Simulation summary

Calculations on the reaction Si-O-H* + InMe3 → Si-O-InMe2* + CH4 (next cycle's ligand exchange; following O-H* + SiCl4 → O-SiCl3* + HCl and then O-SiCl3* + H2O → O-SiCl2(OH)* + HCl and then O-SiCl2(OH)* + H2O → O-SiCl(OH)2* + HCl and then O-SiCl(OH)2* + H2O → O-Si(OH)3* + HCl; the grafted Si is bonded to one O of the surface) on α-cristobalite SiO2(101) with a single-silanol surface concentration of 4.9 × 10¹⁴ cm⁻² (1.63 nm² cell) with transition-state theory on HSE06-D3(BJ)//r²SCAN+rVV10 with a CCSD(T) cluster correction (remark: r2SCAN+rVV10 missed its lab check on barriers) yield a decadic logarithm of the rate of passage over the barrier (s⁻¹ per empty site) starting from gas at 1 Torr and 100 °C of 2.6, a decadic logarithm of the rate of passage over the barrier (s⁻¹ per empty site) starting from gas at 1 Torr and 200 °C of 2.2, a decadic logarithm of the rate of passage over the barrier (s⁻¹ per empty site) starting from gas at 1 Torr and 300 °C of 2.0, a decadic logarithm of the rate of passage over the barrier (s⁻¹ per empty site) starting from gas at 1 Torr and 400 °C of 1.8, a log10 of the first-order rate constant in s⁻¹ for barrier crossing from the adsorbed state at 100 °C of 2.9 and a log10 of the first-order rate constant in s⁻¹ for barrier crossing from the adsorbed state at 200 °C of 5.0.

Calculations on an ordered monolayer of the amine C8H19N (R-NH2 → RNH2*, R = octyl) on bare CoSi2(111), ending in a Si-Co-Si trilayer (5.47 molecules per nm², 2 per cell) with rev-vdW-DF2 (remark: this kind of calculation missed its lab check; not every molecule is bonded to the surface) yield a monolayer height, measured from the uncoated surface's highest atom to the molecules' highest atom with H omitted of 10.7 Å.

Calculations on CH2CCH2* → CH2CCH* + H* on the Mo/Si-terminated (110) surface of tetragonal MoSi2 with RPBE//rev-vdW-DF2 yield an E_a from the adsorbed reactant of 0.64 eV and a saddle-point energy with respect to the gaseous reactant of -0.74 eV.

Calculations on Hf incorporated on the Al sublattice adjacent to Zr incorporated on the Al sublattice in sapphire (Al2O3) (charge +1, spin 1/2, about C3 symmetry, nucleus: Al with 6 O at 1.81 to 1.99 Å, 2.93 Å from the atom with the most spin, mean of 3 alike) with PBEsol on HSE06 geometries yield a ²⁷Al C_Q of 2.27 MHz and an atomic spin population (Voronoi partitioning) of 0.002 electrons.

Calculations on an O atom (bonded to 2 Ga and 1 Zn; 2.02 Å from the defect) at interstitial H (charge -1; as a hydroxyl; nearest metals Ga at 2.4 Å, Ga at 2.5 Å, Ga at 2.5 Å, Ga at 2.7 Å and Ga at 2.9 Å) in amorphous Ga-Zn oxide (Ga:Zn = 5:1) with HSE06 on r²SCAN geometries (remark: such values missed their lab check; a learned potential made the glass; metals trap two of the electrons; includes a lasting rearrangement of the glass) yield an electric quadrupole coupling constant C_Q of the O-17 nucleus of 5.94 MHz.

With DD-PBE0 on HSE06 geometries, we obtain for Zn incorporated on the Sn sublattice adjacent to a missing O atom in rutile SnO2 in P42/mnm, No. 136 (charge +1, spin 1/2, about Cs symmetry, nucleus: Sn with 6 O at 1.99 to 2.17 Å, 2.17 Å from the atom with the most spin) an atomic spin population (Voronoi partitioning) of -0.006 electrons.

Calculations on an O atom (bonded to 3 Zn; to 4 Zn without the defect; 2.31 Å from the defect) at an O vacancy holding one H (charge +1; as H on metal; the missing O was bonded to 4 Zn; nearest metals Zn at 1.9 Å, Zn at 2.0 Å, Zn at 2.2 Å, Zn at 2.3 Å and Zn at 2.7 Å) in amorphous InZnO_x (In/Zn = 1/5) with r²SCAN (remark: such values missed their lab check; a learned potential made the glass) yield an electric quadrupole coupling constant C_Q of the O-17 nucleus of 3.64 MHz and a η_Q of 0.79.

With PBE0-D3(BJ)/SMD//B3LYP-D4, we obtain for the aqueous cleavage of the Si-H bond of Si-H on the dimer of a nine-atom cage cut from Si(100) and capped with H (a cluster model of silicon) by OH⁻ with N(CH3)4⁺ (3 further explicit waters, etchant at 1 mol/L, its parts already together, associative path) (remark: this method missed its lab check) a Gibbs energy of activation at 25 °C taken as the largest increase from the reactants or any preceding minimum of 59.5 kJ mol⁻¹ and a log10 of the Eyring rate constant per bond (s⁻¹) at 25 °C and 1 M preassociated etchant of 2.4.

With ωB97M-V//ωB97X-D3(BJ), we obtain for the gas-phase protolysis WOF4 + CH3SH → WO(CH3S)F3 + HF a κ_Eck at 100 °C for the highest-lying TS of 1, a κ_Eck at 200 °C for the highest-lying TS of 1, a κ_Eck at 300 °C for the highest-lying TS of 1 and a κ_Eck at 400 °C for the highest-lying TS of 1.

Calculations on a surface Hf atom (bonded to 8 O; 2.1 Å below the adsorbate-free surface's top heavy atom) beside reacted F2 (split into 2 × F (on Hf)) on hydroxylated (-111) facet of m-HfO2 bearing 2.3 terminal and 2.3 bridging OH groups plus 2.3 adsorbed H2O per nm² (coverage 0.76 per nm²) with HSE06 ΔSCF on r²SCAN+rVV10 geometries (remark: its lab check passed, but had no case like this; its calibration, in a metal, may not carry over; other products may be lower; less sure for a transition metal in a compound) yield a Hf 4f7/2 BE (vs. E_vac of the adsorbate-free surface, one-point calibration to experiment) of 21.01 eV.

With DD-PBE0 on HSE06 geometries, we obtain for Ca incorporated on the Al sublattice adjacent to Ca incorporated on the Al sublattice in aluminum nitride AlN (charge +1, spin 3/2, about C1 symmetry, nucleus: N with 3 Al at 1.90 to 1.95 Å and 1 Ca at 2.19 Å, 3.46 Å from the atom with the most spin) (remark: the ground state is unsure) an isotropic hyperfine parameter A_iso of ¹⁴N of 7.97 MHz, a dipolar hyperfine coupling T of ¹⁴N (A∥ = A_iso + 2T) of 11.9 MHz, a C_Q(¹⁴N) of 4.96 MHz and an atomic spin population (Voronoi partitioning) of 0.742 electrons.

Calculations on the removal of one surface atom as RhCl3(g) on initially bare Rh(111), after adsorbing 12.1 Cl per nm² (0.75 nm² cell) with RPBE//r²SCAN+rVV10 (remark: not checked against measurements; a rebuilt layer, which a real surface needn't reach; an upper bound; r2SCAN+rVV10's magnetism here may be an artefact) yield a removal energy at the easiest site found, with any ligands taken from the surface of 1.21 eV.

With HSE06, we obtain for F on N's site next to Sc on Ga's site in wurtzite GaN in P63mc (in its lowest form at each charge) (remark: not checked against measurements) a ΔV_rel (q = +2, E_F = E_V) of 11.2 Å3, a relaxation volume (charge state +2, electron reservoir at the CBM) of 23.4 Å3, a dΔE_f/dε for (001) in-plane biaxial strain (positive in tension), q = +2, ε_F = 0 at the VBM of -297 meV/%, a strain derivative of the defect formation energy for uniaxial stress along [100] (tensile strain positive), charge state +2, E_F at the VBM, minimum over defect orientations of -102 meV/% and a max. dE_f/dε over orientations (uniaxial stress ∥ [100], tensile ε > 0, q = +2, E_F = E_VBM) of -98 meV/%.

With r²SCAN+rVV10, we obtain for a single Ni adatom at a close-packed step of Ir(100) (remark: functionals disagree on its spin) a step-foot site energy referenced to the terrace of -0.323 eV.

Calculations on an F atom (in F3S; bonded to S; F-S 1.59 Å) of reacted SF4 (split into F3S (on Ge) and F (on Si)) on Si0.5Ge0.5(100)-(2×1):H with one H per dimer atom (coverage 0.82 per nm²) with PBEsol ΔSCF on r²SCAN+rVV10 geometries (remark: its lab check passed, but had no case like this; one random arrangement of the alloy; other products may be lower; less sure, as electrons probably drifted into a level that the hole pulls down) yield a F 1s BE (vs. E_vac of the adsorbate-free surface, one-point calibration to experiment) of 690.97 eV.

With r²SCAN+rVV10, we obtain for W incorporated on the Sb sublattice in monoclinic Bi1 Sb1 Te3 in P2/m, No. 10 (an ordered alloy) a Bader charge on W for defect charge state q = 0 of 0.88 e.

Calculations on Mo(CH2CHCH2)Cp(CO)2 adsorbed on Mo(110) precovered with 9.1 NH per nm² (1.75 nm² cell) with optB88-vdW//rev-vdW-DF2 (remark: the same calculation in rev-vdW-DF2 missed its lab check on clean surfaces; it may split as it lands; the layer has a lower arrangement that the search missed) yield a change in adsorbate binding energy from the clean surface (positive = weakened, negative = strengthened) of 2.16 eV.

With r²SCAN, we obtain for the 12 O atoms (those within 4 Å of the defect) at interstitial H (charge -1; as H on metal; nearest metals In at 1.9 Å, In at 2.1 Å, Ga at 2.8 Å, In at 3.0 Å and Ga at 3.0 Å) in In-Ga-Zn oxide (amorphous, 1:4:1 metal atomic ratio) (remark: not checked against measurements; a learned potential made the glass; usually not the lowest form at this charge; without the cell's charged background, about 0.2 eV higher per unit of positive charge) an average initial-state O 1s core-level binding energy shift relative to the same atoms in the defect-free structure of -0.15 eV.

With harmonic transition-state theory on rev-vdW-DF2, we obtain for the reaction AlH3(N(CH3)3)* → AlH2(N(CH3)3)* + H* on Al/Sc-terminated Al3Sc(111) precovered with 3.4 N(CH3)2 per nm² (1.16 nm² cell) (remark: this method missed its lab check on clean surfaces' barriers; the layer rearranges into a higher form than its reference, and a lower one may exist; an adsorbed state may be short-lived; may be too fast, as any rise to the separated fragments isn't counted) a log10(k_f/s⁻¹) at 200 °C of 12.5, a log10(k_f/s⁻¹) at 300 °C of 12.6 and a log10(k_f/s⁻¹) at 400 °C of 12.7.

Calculations on interstitial Ta in zinc-blende GaAs in F-43m (in its lowest form at each charge) with HSE06 yield a triply degenerate eigenvalue of the elastic dipole tensor (q = +2, E_F = E_v, > 0 for dilatation of the crystal) of 7.5 eV.

Calculations on Al incorporated on the Zn sublattice adjacent to interstitial H in zinc telluride ZnTe (charge 0, C3v symmetry, local vibrational mode: the highest of 3, mainly a stretch of Al-H) with r²SCAN (remark: the neighbours' giving way would lower it by roughly 1%) yield a 1D anharmonic fundamental frequency along this mode of 1732 cm^-1, a ν_anh(0→2) of 3407 cm^-1, an anharmonic v = 0 → 1 transition wavenumber on deuteration (H → D) of 1255 cm^-1, a hydrogen-to-deuterium ratio of anharmonic vibrational wavenumbers of 1.380 and a (ν_anh − ν_harm)/ν_harm of -3.3 %.

With r²SCAN, we obtain for a Ga atom (bonded to 5 O; 2.40 Å from the defect) at interstitial H (charge -1; as a hydroxyl; nearest metals Ga at 2.4 Å, Zn at 2.4 Å, Zn at 2.5 Å, Ga at 3.0 Å and Ga at 3.4 Å) in amorphous Ga-Zn oxide (Ga:Zn = 2:1) (remark: not checked against measurements; a learned potential made the glass; metals trap two of the electrons; includes a lasting rearrangement of the glass; without the cell's charged background, about 0.2 eV higher per unit of positive charge; with the core hole its sign may differ) an initial-state Ga 1s core-level shift (CLS) from the mean Ga binding energy in the defect-free film of 0.07 eV and an initial-state chemical shift of the Ga 1s XPS binding energy from the same atom's defect-free value of 0.56 eV.

Calculations on vacancy-type Frank partial with interstitial N at its core, in cubic Si in Fd-3m, No. 227 (Burgers vector 1/3⟨111⟩, line along ⟨110⟩, fault plane (111), core structure: 5/7 ring, with every atom fourfold, one defect per 15.4 Å of line) with r²SCAN (remark: not checked against measurements) yield a Fermi level above the bulk VBM at which the defect in the bulk changes between charge states +1 and 0 of 0.24 eV and a Fermi level above the bulk VBM at which the defect in the bulk changes between charge states 0 and -1 of 0.57 eV.

With rev-vdW-DF2, we obtain for an ordered monolayer of the amine C10H6F17N (R-NH2 → RNH2*, R = 1H,1H,2H,2H-perfluorodecyl) on bare Cu(100) (2.25 molecules per nm², 1 per cell) (remark: this kind of calculation missed its lab check; such changes were mostly too negative) a ΔWF upon coating of -0.98 eV.

With r²SCAN+rVV10, we obtain for the etch step *Ta + *OH + HF(g) + H2O(g) → *Ta-F + H2O(g) + H2O(g) (HF turning OH into H2O, with H2O as the proton's relay) on amorphous Ta2O5 with 4.7 OH per nm² (at a site with one Ta that starts bonded to O at 1.88, O at 1.89, O at 1.90, O at 1.91 and O at 2.05 Å, 1.27 nm² cell) (remark: one patch of a glass that a learned potential made; the saddle may be that of another motion; the surface is metastable, as it has a lower form) a change in outward dipole moment per cell from the initial surface to the transition state of -0.20 e Å.

Calculations on an O atom (bonded to 3 In; 2.87 Å from the defect) at an O vacancy with one H 2.8 Å away (charge -1; as H on metal; the missing O was bonded to 2 In and 2 Ga; the metals nearest to the vacant site are In at 1.8 Å, Ga at 1.9 Å, In at 2.2 Å, Ga at 2.5 Å and Ga at 3.6 Å) in amorphous InGaO_x (In/Ga = 2/1) with r²SCAN (remark: not checked against measurements; a learned potential made the glass; metals trap two of the electrons, and in HSE06 such forms are almost never as stable as charge +1; includes a lasting rearrangement of the glass; without the cell's charged background, about 0.2 eV higher per unit of positive charge; with the core hole its sign may differ) yield an initial-state O 1s core-level shift (CLS) from the mean O binding energy in the defect-free film of -0.69 eV and an initial-state chemical shift of the O 1s XPS binding energy from the same atom's defect-free value of -0.02 eV.

With rev-vdW-DF2, we obtain for Ru(CO)4 on RuAl(100) with Al termination and an H precoverage of 13.0 per nm² (1.07 nm² cell) (remark: the layer rearranges into a higher form than its reference, and a lower one may exist; it may split as it lands) a shortest Ru-Al distance (adsorbate Ru, surface Al) of 2.56 Å, a shortest bond between an Ru atom of the adsorbate and an Ru atom of the surface of 3.12 Å, a shortest C-Ru distance (adsorbate C, surface Ru) of 2.07 Å, a shortest C-Al distance (adsorbate C, surface Al) of 2.10 Å, a shortest O-Al distance (adsorbate O, surface Al) of 1.90 Å and a largest Ru-C bond length inside the adsorbate of 2.34 Å.

With r²SCAN+rVV10, we obtain for a C atom (in C2H5Ga; bonded to 2 H, C and Ga) of reacted GaEt3 (split into C2H5Ga (on N) and 2 × C2H5 (on Si)) on pristine β-Si3N4(0001) (coverage 0.67 per nm²) (remark: the surface is metastable, as it has a lower form; other products may be lower) a bond distance R(C–H) of 1.09 Å, a bond distance R(C–C) of 1.51 Å, a bond distance R(C–Ga) of 2.00 Å and a height above the topmost non-hydrogen atom of the adsorbate-free surface of 2.2 Å.

With LAK on r²SCAN geometries, we obtain for an O atom (bonded to 1 In and 2 Ga; 3.64 Å from the defect) at an O vacancy (charge 0; the missing O was bonded to 1 In and 2 Ga; nearest metals Ga at 1.6 Å, Ga at 1.6 Å, In at 2.3 Å, Ga at 3.5 Å and Ga at 3.8 Å) in In-Ga-Zn oxide (amorphous, 2:3:1 metal atomic ratio) (remark: such values missed their lab check; a learned potential made the glass) an electric quadrupole coupling constant C_Q of the O-17 nucleus of 3.11 MHz.

With r²SCAN, we obtain for an O atom (bonded to 3 In and 1 Ga; 3.59 Å from the defect) at interstitial H (charge +1; as a hydroxyl; nearest metals In at 2.4 Å, In at 2.6 Å, In at 2.6 Å, In at 2.8 Å and In at 2.9 Å) in amorphous InGaO_x (In/Ga = 3/1) (remark: not checked against measurements; a learned potential made the glass; without the cell's charged background, about 0.2 eV higher per unit of positive charge; with the core hole its sign may differ) an initial-state O 1s core-level shift (CLS) from the mean O binding energy in the defect-free film of 0.27 eV and an initial-state chemical shift of the O 1s XPS binding energy from the same atom's defect-free value of 0.25 eV.

Calculations on the reaction of [Hf(OH)4(H2O)2] with C3H7NO3 in water to give [Hf(C3H6NO3)(OH)3(H2O)] and 2 H2O (ligand, in any protonation state: L-serinate) with ωB97M-V/SMD//B3LYP-D4 with 12 explicit outer waters (remark: not checked against measurements, and ωB97M-V/SMD's mean absolute error on binding constants is 2.5 log units) yield a logarithmic equilibrium constant log K at 25 °C of 4.9 and a standard Gibbs free energy change for the reaction at 25 °C of -27.9 kJ mol⁻¹.

Calculations on Ag on Ti's site in rutile TiO2 in P42/mnm (charge 0, spin 1/2, about D2h symmetry, nucleus: Ag with 6 O at 2.00 to 2.09 Å, part of the defect and with the most spin) with PBEsol on HSE06 geometries (remark: transition-metal guests' couplings missed their lab check; this charge is never the stable one; the orbital term is left out, and may be large) yield a (A_∥ − A_iso)/2 for ¹⁰⁷Ag of -23.2 MHz.